Simulation summary

crystal; space group; functional; result
trigonal Sn3SiO8; #143; SevenNet-0 (machine-learned potential); highest zone-center phonon frequency of the computed cell 1046 cm⁻¹
cubic Li8S3O; #221; GGA-PBEsol; highest zone-center phonon frequency of the computed cell 575.3 cm⁻¹
AgAu2VSe4; P-42m; SevenNet-l3i5 (machine-learned potential); highest zone-center phonon frequency of the computed cell 303.1 cm⁻¹
orthorhombic Au4Bi4O4Se3S; #44; SevenNet-l3i5 (machine-learned potential); "highest zone-center phonon frequency of the computed cell 433.4 cm⁻¹; mixing enthalpy with respect to Cmme AuBiOS and Cmme AuBiOSe 1.994 meV/atom"
orthorhombic Al2BN3; #38; rVV10; highest zone-center phonon frequency of the computed cell 1138 cm⁻¹
monoclinic Fr4SbAs5; #8; PET-MAD-S 1.6 (machine-learned potential); "highest zone-center phonon frequency of the computed cell 287.2 cm⁻¹; mixing enthalpy with respect to Fmmm Fr2Sb3 and Fmmm Fr2As3 5.269 meV/atom"
orthorhombic Ba3Sr3Mg3Zn2HgN3; #47; PET-OMat-S (machine-learned potential); "highest zone-center phonon frequency of the computed cell 540.8 cm⁻¹; mixing enthalpy with respect to Pmmm BaSrMgZnN and Pmmm BaSrMgHgN -0.102 meV/atom"
cubic NaPb4B3N6; #229; GGA-PBEsol; "highest zone-center phonon frequency of the computed cell 1642 cm⁻¹; Poisson's ratio (Voigt–Reuss–Hill average) 0.314; longitudinal sound speed in the polycrystalline material 4.139 km/s; polycrystalline transverse sound velocity 2.157 km/s; Debye temperature from elastic constants 290.3 K"
monoclinic Ti2WCo3AlGe2; #6; PET-OMat-S (machine-learned potential); highest zone-center phonon frequency of the computed cell 400.4 cm⁻¹
hexagonal aluminum nitride; #187; r2SCAN+rVV10; highest zone-center phonon frequency of the computed cell 906.1 cm⁻¹
cubic Pd3PtSn8; #221; GGA-PBEsol; "highest zone-center phonon frequency of the computed cell 169.7 cm⁻¹; mixing enthalpy with respect to Fm-3m PtSn2 and Fm-3m PdSn2 2.735 meV/atom"
orthorhombic InGaTeS; #46; GGA-PBEsol; highest zone-center phonon frequency of the computed cell 348.1 cm⁻¹